First-principles data

Compound & Space group & Functional & Volume [Å3/atom] \\
\hline
AuCu2Al & P21/m & PET-OMAD-S (machine-learned potential) & 13.6 \\